Computed values

When the reaction MoF6 → MoF5* + F* at a full inhibitor layer of aniline (bound by aniline → C6H6N* + ½ H2; 2.6 per nm²) on bare Mo(110) (1.54 nm² cell) is calculated with r2SCAN+rVV10 (remark: the inhibitors move aside, over an unknown barrier), the reacting Mo-F distance at the transition state (shorter of two) is 2.11 Å, the reacting Mo-F distance at the transition state (longer of two) is 2.27 Å and the reacting Mo-Mo distance at the transition state is 4.07 Å.